At the r²SCAN+rVV10 level, polar orthorhombic (Pca21) ZrO2 with La on 6.25% of the cation sites and compensating vacancies on 1.56% of the O sites, with the dopants filling adjacent cation planes in turn, normal to the polar phase's b axis (polarization flipped uniformly in a stress-free Zr30La2O63 cell, Pbcm route with oxygen moving to the other side of the cation planes) shows a mean anion–cation relative displacement of 0.710 Å and a mean effective charge of an anion over its switching displacement of -2.03 e.

At the ωB97M-V/SMD//B3LYP-D4 with no outer waters level, the aqueous conversion of [Co(C6H5N3)(H2O)5]³⁺ (octahedral, singlet, ligand bound by 1 ring N, protonated at ring N) to [Co(C6H5N3)(H2O)5]³⁺ (octahedral, quintet, ligand bound by 1 ring N, protonated at ring N) (ligand, in any protonation state: benzotriazole) (remark: not checked against measurements) shows a standard Gibbs energy change at 25 °C of 6.6 kJ/mol.